DD-PBE0 run on H at an interstitial site in a-InGaZnO4, 168-atom sample no. 5 (remark: a learned potential made the glass; not checked against measurements) finished: charge transition level ε(+1/-1) below the CBM using the lowest-energy site of each charge state (-1 state restricted to the hydride) = -0.32 eV, energy separation E_C − E_T for the +1/-1 transition between the lowest-energy sites of the two charge states = 0.16 eV